Calculations on Mg3ZnSeS3 in Cm with PET-OMAD-S (machine-learned potential) yield an energy of mixing ΔE_mix (reference states: Mg₃ZnSe₄ and Mg₃ZnS₄, both in space group Cm) of -7.591 meV per atom.